First-principles data

Mg$_4$As$_2$O [I4/mmm] / DFT (PBEsol) / incompressibility: 80 GPa
InAl5P4As2 [P3m1] / DFT (PBEsol) / electron effective mass: 0.33 m₀
ZrYAs$_2$ [R-3m] / DFT (PBEsol) / volume per atom: 21.5 Å³/atom
SnGeO$_4$ [I-4m2], -1.6% isotropic strain within the (001) plane / MACE-MPA-0+D3(BJ) (machine-learned potential) / total energy per atom referenced to zero strain: 4.662 meV atom⁻¹ / average in-plane stress (tensile positive): -3.788 GPa
RhPt2Ga2 [P-3m1] / RPA@r2SCAN / formation enthalpy: -0.56 eV atom⁻¹
AlIn$_2$BAs$_4$ [Amm2] / TPSSh / volume per atom: 23.1 Å³/atom
Cu$_7$Si [Fm-3m], +1% uniaxial deformation along [110] / PET-OMAD-S (machine-learned potential) / total energy per atom referenced to zero strain: 0.428 meV atom⁻¹ / applied uniaxial stress (σ > 0 for tension): 1.177 GPa
NbW$_2$TiC$_2$ [Pm], in the TiTa$_2$NbC$_2$ lattice / DFT (PBEsol) / λ: 0.295 / electronic mean free path ℓ at 300 K: 7.918 nm